Simulation summary

crystal & symmetry & case & theory & remark & ¹³C Fermi contact term a [MHz] & b(¹³C) (where A∥ = a + 2b) [MHz] & Voronoi atomic spin population ρ [electrons] \\
\hline
3C-SiC & No. 216 & Si_i, 3C polytype, charge +3, spin 1/2, about C3v symmetry, nucleus: C with 4 Si at 1.87 to 1.89 Å, 6.45 Å from the atom with the most spin, mean of 6 alike & DD-PBE0 on HSE06 geometries & the cell is far too small for this state & 16.3 & -0.01 & 0.003 \\
cubic diamond (C) & - & Nb_C, charge 0, spin 1/2, about D2d symmetry, nucleus: C with 4 C at 1.50 to 1.56 Å, 2.57 Å from the atom with the most spin, mean of 4 alike & PBEsol on HSE06 geometries & - & -1.17 & 0.72 & 0.005 \\